Computed values

r2SCAN+rVV10 gives K4Y3NpS8 (R-3m) an Y–S nearest-neighbor distance of 2.76 Å, a Np–S nearest-neighbor distance of 2.81 Å and a K–S nearest-neighbor distance of 3.14 Å.

r2SCAN+rVV10 gives tetragonal C8H9F8N4NiP (P4/nmm, #129) a C–H nearest-neighbor distance of 1.08 Å, a H–F nearest-neighbor distance of 1.12 Å, a C–N nearest-neighbor distance of 1.33 Å, a P–F nearest-neighbor distance of 1.61 Å and a Ni–F nearest-neighbor distance of 2.02 Å.

r²SCAN gives Cr2AsSe (P-6m2) a Cr–As nearest-neighbor distance of 2.59 Å and a Cr–Se nearest-neighbor distance of 2.66 Å.

r²SCAN predicts that monoclinic Pd8MnTe2 (C2/m, #12) has a Pd–Te nearest-neighbor distance of 2.61 Å and a Mn–Pd nearest-neighbor distance of 2.72 Å.

r²SCAN gives trigonal Ga2SrSi2 (P-3m1, #164) a Ga–Si nearest-neighbor distance of 2.49 Å and a Sr–Si nearest-neighbor distance of 3.19 Å.

r²SCAN gives V2GaN (R-3m) a V–N nearest-neighbor distance of 2.00 Å and a V–Ga nearest-neighbor distance of 2.73 Å.

r²SCAN predicts that HoAg2In (Fm-3m) has an Ag–In nearest-neighbor distance of 2.99 Å and a Ho–Ag nearest-neighbor distance of 2.99 Å.

r²SCAN predicts that monoclinic CoFe3 (C2/m, #12) has a Fe–Co nearest-neighbor distance of 2.44 Å and a nearest-neighbour Fe–Fe distance of 2.44 Å.

r²SCAN gives Sr5MgGa2 (I4/mcm) a nearest-neighbour Ga–Ga distance of 2.52 Å, a Sr–Ga nearest-neighbor distance of 3.37 Å and a Sr–Mg nearest-neighbor distance of 3.69 Å.

r²SCAN predicts that tetragonal Zn2Pt5Mg (I4/mmm, #139) has a Pt–Zn nearest-neighbor distance of 2.62 Å, a Mg–Pt nearest-neighbor distance of 2.79 Å and a nearest-neighbour Pt–Pt distance of 2.79 Å.

r²SCAN predicts that tetragonal Ir5FeTi4 (P4/mmm, #123) has a Ti–Ir nearest-neighbor distance of 2.61 Å and a Fe–Ir nearest-neighbor distance of 2.65 Å.

r²SCAN gives monoclinic Ag4Mg7Ba3 (C2/m, #12) a Mg–Ag nearest-neighbor distance of 2.82 Å and a Ba–Ag nearest-neighbor distance of 3.42 Å.

r2SCAN+rVV10 gives triclinic ScPSe3S (P-1, #2) a P–S nearest-neighbor distance of 2.01 Å, a P–Se nearest-neighbor distance of 2.21 Å and a Sc–S nearest-neighbor distance of 2.55 Å.

r²SCAN predicts that monoclinic ErHo2Rb3O6 (C2/m, #12) has an Er–O nearest-neighbor distance of 2.28 Å, a Ho–O nearest-neighbor distance of 2.30 Å and a Rb–O nearest-neighbor distance of 2.90 Å.

r²SCAN gives orthorhombic Y4GeCSb (Cmcm, #63) an Y–C nearest-neighbor distance of 2.37 Å, an Y–Ge nearest-neighbor distance of 3.02 Å and an Y–Sb nearest-neighbor distance of 3.06 Å.

r²SCAN gives Na2AgPS4 (Pmn21) a P–S nearest-neighbor distance of 2.04 Å, an Ag–S nearest-neighbor distance of 2.46 Å and a Na–S nearest-neighbor distance of 2.83 Å.

r2SCAN+rVV10 gives monoclinic C6H10S (C2/c, #15) a C–H nearest-neighbor distance of 1.08 Å and a C–S nearest-neighbor distance of 1.83 Å.

r²SCAN predicts that monoclinic Np2LiNa3N6 (C2/m, #12) has a Np–N nearest-neighbor distance of 1.97 Å, a Li–N nearest-neighbor distance of 2.32 Å and a Na–N nearest-neighbor distance of 2.45 Å.

r²SCAN predicts that orthorhombic Ir2CaGe4 (Pnma, #62) has an Ir–Ge nearest-neighbor distance of 2.52 Å and a Ca–Ge nearest-neighbor distance of 2.92 Å.

r2SCAN+rVV10 predicts that C16H12ClFO2S (P-1) has a C–H nearest-neighbor distance of 1.08 Å, a C–F nearest-neighbor distance of 1.35 Å, a C–O nearest-neighbor distance of 1.36 Å, a nearest-neighbour C–C distance of 1.38 Å, an O–S nearest-neighbor distance of 1.50 Å and a C–Cl nearest-neighbor distance of 1.74 Å.

r²SCAN gives tetragonal ZnFeHf2 (P4/mmm, #123) a Hf–Fe nearest-neighbor distance of 2.75 Å and a Hf–Zn nearest-neighbor distance of 2.86 Å.

r²SCAN gives monoclinic GaAuBa2 (P2_1/m, #11) an Au–Ga nearest-neighbor distance of 2.64 Å, a Ba–Au nearest-neighbor distance of 3.33 Å and a Ba–Ga nearest-neighbor distance of 3.35 Å.

r2SCAN+rVV10 predicts that orthorhombic UO2(NO3)2·6H2O (Cmc2_1, #36) has a H–O nearest-neighbor distance of 0.97 Å, a N–O nearest-neighbor distance of 1.22 Å and a U–O nearest-neighbor distance of 1.77 Å.

r2SCAN+U predicts that monoclinic Pu2ZnF8 (C2/m, #12) has a Zn–F nearest-neighbor distance of 1.91 Å and a Pu–F nearest-neighbor distance of 2.23 Å.